DFT results

Within HSE06 ΔSCF on r²SCAN+rVV10 geometries, a surface Ge atom (bonded to Cl and 2 Ge, and to O of the adsorbate; 1.0 Å below the adsorbate-free surface's top heavy atom) beside reacted RuO4 (inserted into a surface bond) on germanium (100) surface in the 2×1 reconstruction with one chlorine atom bonded to each dimer atom (areal coverage of 0.78 per square nanometer) (remark: its lab check passed, but had no case like this; a 3p hole stands in for the 3d one; other products may be lower) is found to have a core-level Ge 3d5/2 binding energy (from the vacuum level of the adsorbate-free surface, calibrated to one measured line) of 35.98 eV and a core-level Ge 3d5/2 binding-energy shift (relative to the substrate's own line) of 0.61 eV.
Within r²SCAN ΔSCF on r²SCAN+rVV10 geometries, a Ge atom (in GeH3; bonded to 3 H, and to O of the surface) of reacted GeH4 (split into GeH3 (on O) and H (on Zn)) on bare wurtzite ZnO(10-10) surface (areal coverage of 0.75 per square nanometer) (remark: its lab check passed, but had no case like this; a 3p hole stands in for the 3d one; other products may be lower) is found to have a core-level Ge 3d5/2 binding energy (from the vacuum level of the adsorbate-free surface, calibrated to one measured line) of 36.51 eV.
A surface Ge atom (bonded to Cl, Si and Ge, and to C of the adsorbate; 2.0 Å below the adsorbate-free surface's top heavy atom) beside reacted C2H4 (inserted into a surface Ge-Si bond) on Si0.5Ge0.5(100)-(2×1):Cl with one Cl per dimer atom (areal coverage of 0.82 per square nanometer) was studied in r²SCAN ΔSCF on r²SCAN+rVV10 geometries (remark: one random arrangement of the alloy; a 3p hole stands in for the 3d one; other products may be lower), where its core-level Ge 3d5/2 binding energy (from the vacuum level of the adsorbate-free surface, calibrated to one measured line) equals 35.61 eV, its core-level Ge 3d5/2 binding-energy shift (relative to the substrate's own line) equals 0.63 eV, its initial-state part of the Ge 3d5/2 shift (relative to the substrate's own line) equals 0.27 eV and its final-state (screening) part of the Ge 3d5/2 shift (relative to the substrate's own line) equals 0.36 eV.
Within HSE06 ΔSCF on r²SCAN+rVV10 geometries, a Ge atom (in Cl2Ge; bonded to 2 Cl, and to 2 O of the surface) of the adsorbed product of the step O-H* + O-GeCl3* → (O)2GeCl2* + HCl (earlier: GeCl4 binds at O-H and loses Cl as HCl) on amorphous SiO2 surface at a coverage of 4.1 OH per nm² (areal coverage of 0.69 per square nanometer) (remark: its lab check passed, but had no case like this; one small patch, and a learned potential made the glass; the surface is metastable, as it has a lower form; a 3p hole stands in for the 3d one; the product may have lower forms) is found to have a core-level Ge 3d5/2 binding energy (from the vacuum level of the adsorbate-free surface, calibrated to one measured line) of 38.70 eV.